compound	symmetry	method	magnetization M [μB/atom]
Nb6WBi	P4/nmm	r²SCAN	0.00
Li5NiN2	P6/mmm	r²SCAN	0.12
MgCu	Pm-3m	r²SCAN	0.00
TlPbOF	Pbcm	r²SCAN+rVV10	0.00
YCrSbO6	P-31c	r²SCAN+U	0.22
SrCoGe	I41md	r²SCAN	0.00
Ti2W2PtC3	P63/mmc	GGA-PBEsol	0.00
Cu2Mg2O3	P2	r²SCAN	0.00
Ti2Co3CuGa2	P42/mcm	GGA-PBEsol	0.23
Cu3Sn2O5	P21/c	r²SCAN+rVV10	0.00
Mg4VO5	I4/mmm	r²SCAN+U	0.00
MoCr2Mn2	I4/mmm	r²SCAN+rVV10	0.00
Zn3Sb2As4	C2/c	r²SCAN+rVV10	0.00
CaLa2ZrSe6	P21/c	r²SCAN	0.00
PtSnO	R32	r²SCAN+rVV10	0.00
CaZnSnN2	P4/nmm	r²SCAN	0.00
V3NiSb5	Pm	r²SCAN+rVV10	0.00
Cu2HfO3	P-1	r²SCAN	0.00
Co3Rh5	R-3m	r²SCAN	0.37
gold monoselenide	C2/m	r²SCAN	0.00
Au2Sc2SnS4	Pm	r²SCAN+rVV10	0.00
Mg2TcO4	Imm2	r²SCAN	0.00
ScTiMn3Ge	P63mc	GGA-PBEsol	0.00
La2ZnO4	P4/nmm	r²SCAN	0.00